DFT results

GaN2TiV2 [P3m1, no. 156] by r²SCAN => elongation of the equilibrium morphology 1.35, degree of flatness of the equilibrium particle shape 1, surface area fraction of the dominant form on the equilibrium crystal shape 29 %, Wulff-averaged surface energy 1.73 J/m², formation energy at a particle size of 5 nm -0.924 eV per atom, Wulff shape sphericity Ψ 0.93